DFT results

According to dielectric-dependent PBE0, amorphous Nb0.8Pr0.2O2.3 on GaN (remark: a learned potential made the glass; 4f levels left out) has a calculated insulator gap of 5.361 eV. At the r2SCAN+rVV10 level, hexagonal LiNbO2(0001) with a trigonal Mg4Ta2O9(0001) overlayer shows a work of separation of 2.57 J/m², a shortest distance across of 1.96 Å and an interface dipole of 1.00 eV.